Computed values

We ran r2SCAN meta-GGA on La$_\text{In}$ in zinc-blende InAs (F-43m, #216) (neutral) (remark: the host's gap nearly or wholly closes in this functional) and found that its La–As bond-stretching force constant (4 nearest As neighbours) is 5.5 eV/Å².